Simulation summary

According to HSE06-D3(BJ)//r2SCAN+rVV10, the etch step (*O)3Si(OH) + HCl(g) → (*O)3SiCl + H2O(g) (HCl replacing OH) on amorphous SiO2 with 4.1 OH per nm² (at a site where one Si atom starts bonded to O at 1.59, O at 1.61, O at 1.64, O at 1.65 Å, 1.45 nm² cell) (remark: r2SCAN+rVV10 missed its lab check on barriers; a lower path may exist; one patch of a glass that a learned potential made; one site of one small amorphous model; the surface is metastable, as it has a lower form) has an activation barrier relative to the adsorbed state of 1.39 eV, a transition-state energy relative to the separated reactants of 0.90 eV and a reverse barrier from the adsorbed products of 0.65 eV. At the ωB97M-V//r2SCAN+rVV10 level, the etch step (*Si)Si(OH)3 + HF(g) → *SiH + SiF(OH)3(g) (HF breaking the last Si-Si back bond; once the site has reacted with 2 H2O) on Si(111) with a full layer of H, one on each top Si atom (1.15 nm² cell) (remark: r2SCAN+rVV10 missed its lab check on barriers) shows an activation barrier relative to the adsorbed state of 1.79 eV, a transition-state energy relative to the separated reactants of 1.30 eV and a reverse barrier from the adsorbed products of 3.52 eV. According to RPBE//r2SCAN+rVV10, the etch step (*N)2(*NH)SiF + H2O(g) → (*N)(*NH)SiF(OH) + *NH (H2O breaking the Si-N back bond (to *N)) on β-Si3N4(0001) with 6.0 OH and 6.0 NH per nm² (1.50 nm² cell) (remark: r2SCAN+rVV10 missed its lab check on barriers; a higher saddle may lie on the way; the saddle covers only a later part of the step; the saddle may be that of another motion; the surface is metastable, as it has a lower form) has an activation barrier relative to the adsorbed reactants of 1.93 eV and a transition-state energy relative to the separated reactants of 1.76 eV. At the RPBE//r2SCAN+rVV10 level, the reaction SiMe3* → SiMe2* + Me* (further dissociation; following SiMe3(NMe2) → SiMe3* + NMe2*; the grafted Si is bonded to three W of the surface) on bare W(110) (1.13 nm² cell) (remark: not checked against measurements) shows an E_act of 0.49 eV and a reverse reaction barrier of 0.37 eV. At the HSE06-D3(BJ)//r2SCAN+rVV10 level, the reaction Si-H* + Ge2H6 → Si-GeH2(GeH3)* + H2 on Si0.5Ge0.5(100)-(2×1), with one H on each dimer atom (1.22 nm² cell) (remark: r2SCAN+rVV10 missed its lab check on barriers; one random arrangement of the alloy) shows an activation energy from the adsorbed state of 2.15 eV and a transition-state energy relative to the separated reactants of 1.59 eV. According to rev-vdW-DF2//r2SCAN+rVV10, the reaction Ge-H* + SiH3Me → Ge-SiH2Me* + H2 (SiH3Me = methylsilane) on Ge(100)-2×1:H, with a single H on every dimer atom (1.28 nm² cell) (remark: r2SCAN+rVV10 missed its lab check on barriers; other bonds change too) has an activation energy from the adsorbed state of 1.48 eV and a transition-state energy relative to the separated reactants of 1.24 eV. According to RPBE//r2SCAN+rVV10, the reaction BuSH → C4H9S* + H* (by C-H scission; BuSH = butanethiol) on bare NiSi(010), in the setting Pnma, whose b is the shortest axis (1.13 nm² cell) (remark: r2SCAN+rVV10 missed its lab check on barriers; the slab has a lower form) has an activation energy from the adsorbed state of 1.36 eV and a transition-state energy relative to the separated reactants of 1.24 eV. At the ωB97M-V//r2SCAN+rVV10 level, the reaction HfCl3* → HfCl2* + Cl* (further dissociation; following HfCl4 → HfCl3* + Cl*; the grafted Hf is bonded to two O of the surface) on unpassivated monoclinic HfO₂(1̄11) surface (1.31 nm² cell) (remark: not checked against measurements) shows a barrier height with respect to the start of the path of 0.59 eV, a reverse reaction barrier of 0.11 eV and an overall barrier height, largest energy difference between any state and a later, higher one of 0.59 eV. At the rev-vdW-DF2//r2SCAN+rVV10 level, the etch step *MoCl3 + *Cl → MoCl4(g) (the Mo is an adatom, and takes Cl from the terrace) on Mo(110) with a terrace Cl coverage of 5.4 nm⁻² (1.12 nm² cell) (remark: not checked against measurements; a structure isn't fully relaxed; its electronic state is in doubt) shows an E_act of 0.17 eV and a reverse barrier from the adsorbed products of 0.51 eV. At the r2SCAN+rVV10 level, the reaction O-GaMe2* + H2O → O-GaMe(OH)* + CH4 (co-reactant's ligand exchange; following O-H* + GaMe3 → O-GaMe2* + CH4; the grafted Ga is bonded to one O and one OH of the surface) on hydroxylated (010) surface of β-Ga₂O₃ with terminal and bridging OH densities of 5.8 and 5.8 nm⁻², respectively (1.37 nm² cell) (remark: this method missed its lab check on barriers) shows an activation barrier relative to the adsorbed state of 0.90 eV, a transition-state energy relative to the separated reactants of -0.07 eV and a reverse barrier from the adsorbed products of 1.16 eV.